Calculated properties

The reaction O-H* + (O)2MoF4* → (O)3MoF3* + HF (later ligand exchange; following O-H* + MoF6 → O-MoF5* + HF and then O-H* + O-MoF5* → (O)2MoF4* + HF; the grafted Mo is bonded to two O and one OH of the surface) on (0001)-oriented α-Al2O3 with a hydroxylated surface, 15.3 bridge-bonded OH per nm² (1.37 nm² cell) was studied in r²SCAN+rVV10 (remark: this method missed its lab check on barriers; the path ends above the lowest product, and the step's own rise may be far lower), where its overall barrier (largest rise from any state to a later one, desorption included) equals 1.06 eV. B in-diffusion at the ferromagnetic Ni(111) surface (2.1 B atoms/nm², from its most stable site on the surface to that up to 2.15 Å deep) was studied in RPBE on rescaled rev-vdW-DF2 geometries (remark: not checked against measurements), where its overall barrier (without zero-point energy) equals 0.82 eV. The reaction Cl(g) + H* → HCl(g) (abstraction by a radical) at a surface Ge atom on Ge(001)-2x1:H (2.56 nm² cell) was studied in RPBE//r²SCAN+rVV10 (remark: r2SCAN+rVV10 missed its lab check on barriers; no saddle was found; the barrier from the intact adsorbed state is unknown; the path is probably at a poor site), where its overall barrier (largest rise from any state to a later one, desorption included) equals 0.00 eV. Within RPBE on rescaled rev-vdW-DF2 geometries, F diffusion into the Si-terminated ZrSi2(021) surface (axes c < a < b, 1.6 F atoms/nm², from its most stable site up to 2.58 Å deep to that 2.58 to 5.16 Å deep) (remark: not checked against measurements; the saddle leads to a state with a displaced host atom) is found to have an overall barrier (without zero-point energy) of 0.74 eV. outward diffusion of H at the Al-terminated γ-TiAl(110) surface (indices of the four-atom cell, the most weakly bound atom of an adsorbed layer of 10.2 H atoms/nm² (7 per cell), with the others left on the surface, from its most stable site up to 2.15 Å deep to that on the surface) was studied in BEEF-vdW on rescaled rev-vdW-DF2 geometries (remark: not checked against measurements), where its overall barrier (without zero-point energy) equals 0.75 eV. O diffusion into the Si/Ti-terminated TiSi(210) surface (axes b < c < a, 1.0 O atoms/nm², from its most stable site on the surface to that up to 2.15 Å deep) was studied in RPBE on rescaled rev-vdW-DF2 geometries (remark: not checked against measurements), where its overall barrier (without zero-point energy) equals 2.07 eV. Within rev-vdW-DF2//r²SCAN+rVV10, the etch step *Al + *OH + HCl(g) → *Al-Cl + H2O(g) (HCl turning OH into H2O) on AlN(0001) with 0.75 ML OH and 0.25 ML H2O on the top-layer Al sites (1.00 nm² cell) (remark: not checked against measurements; a higher saddle may lie on the way; includes a rearrangement after desorption; other bonds change too; the polar slab has an unscreened field; the saddle covers only a later part of the step; the saddle may be that of another motion; the surface is metastable, as it has a lower form) is found to have an overall barrier (largest rise from any state to a later one, desorption included) of 0.54 eV. The reaction O-H* + Sn(iPr)(NMe2)3 → O-Sn(iPr)(NMe2)2* + HNMe2 (first ligand exchange) on hydroxylated bixbyite In2O3(111), with 3.4 bridging OH per nm² (1.78 nm² cell) was studied in HSE06-D3(BJ)//r²SCAN+rVV10 (remark: r2SCAN+rVV10 missed its lab check on barriers; the path ends above the lowest product, and the step's own rise may be far lower), where its overall barrier (largest rise from any state to a later one, desorption included) equals 0.79 eV. The ligand transfer F* + SiBr(CH3)3 → Br* + SiF(CH3)3, which hands Br to a top Ga atom (originally bonded to 3 F and 2 O) on fluorinated β-Ga2O3(010), with 11.6 F per nm² (1.37 nm² cell) was studied in ωB97M-V//r²SCAN+rVV10 (remark: r2SCAN+rVV10 missed its lab check on barriers; a more strongly bound state lies off this path; the ligand ends on another atom; the surface is metastable, as it has a lower form), where its overall barrier (largest rise from any state to a later one, desorption included) equals 0.56 eV. Within rev-vdW-DF2, the outward N diffusion step at the IrAl(110) surface terminated by Al and Ir (the most weakly bound atom of an adsorbed layer of 5.9 N atoms/nm² (3 per cell), with the others left on the surface, from its most stable site up to 2.15 Å deep to that on the surface) (remark: not checked against measurements; the layer reconstructs the surface, and other reconstructions may be lower; a lower route may have been missed; the saddle leads to a state with another adatom moved) is found to have an overall barrier (without zero-point energy) of 0.68 eV, a zero-point correction to the barrier of -0.01 eV and a rate prefactor (300 °C) of 6.5e+12 s⁻¹. The reaction Hf-N-H* + Si2Cl6 → Hf-N-Si(SiCl3)Cl2* + HCl (next cycle's ligand exchange; following N-H* + HfCl4 → N-HfCl3* + HCl and then N-HfCl3* + NH3 → N-HfCl2(NH2)* + HCl and then N-HfCl2(NH2)* + NH3 → N-HfCl(NH2)2* + HCl and then N-HfCl(NH2)2* + NH3 → N-Hf(NH2)3* + HCl; the grafted Hf is bonded to one N and two NH2 of the surface; SiCl3 = trichlorosilyl) on β-Si3N4(0001) terminated with 6.0 NH2 and 6.0 NH groups per nm² (1.50 nm² cell) was studied in RPBE//r²SCAN+rVV10 (remark: r2SCAN+rVV10 missed its lab check on barriers; a higher saddle may lie on the way; a lower path may exist; the path ends above the lowest product, and the step's own rise may be far lower), where its overall barrier (largest rise from any state to a later one, desorption included) equals 0.67 eV. The reaction Ge-H* + Ti(OiPr)4 → Ge-OiPr* + TiH(OiPr)3 (ligand's swap with surface hydrogen) on H-terminated Ge(100)-(2×1) with one H per dimer atom (1.28 nm² cell) was studied in ωB97M-V//r²SCAN+rVV10 (remark: not checked against measurements), where its overall barrier (largest rise from any state to a later one, desorption included) equals 2.16 eV.